Calculated properties

| compound | symmetry | system | theory | remark | result |
|---|---|---|---|---|---|
| CuSc₂LuO₆ | P1̄, #2 | - | DFT-r2SCAN | - | V/N 11.4 A^3/atom |
| RuTaPb₂O₆ | R3̄, #148 | - | r²SCAN+rVV10 | - | density of states N(E) averaged over approximately EF ± 0.4 eV 0.279 states/eV per atom; spin polarisation of the electronic states near the Fermi level -88.36 %; highest spin magnetic moment among all atomic sites 0.677 μB |
| Pd7In | I4/mmm | - | DFT-r2SCAN | - | E_f -0.26 eV/atom |
| NiCO₅ | P1, #1 | nanosheet, N = 2 layers | optB86b-vdW+U | doubtful: the run may have ended in a false, metastable or unconverged electronic or spin state | magnetic moment per atom 0.29 Bohr magnetons per atom |